Simulation summary

Compound  System  Functional  Bond length from Sn to the ligand's carboxyl O [Å]  Bond length from Sn to hydroxide [Å]  Bond length from Sn to water [Å]
[Sn(C2O4)(OH)2(H2O)2] species in an aqueous medium  octahedral, singlet, ligand bound by 2 carboxyl O; ligand, in any protonation state: oxalate  B3LYP-D4/C-PCM with no outer waters  2.105  1.994  2.215